* SnGe7Si16S48 (11-1) surface (#5): r2SCAN meta-GGA γ_surf 0.45 J/m²
* CuAl2-type NiZr2, neutral Ni vacancy, Ni-rich: r2SCAN meta-GGA formation energy E_f 1.92 eV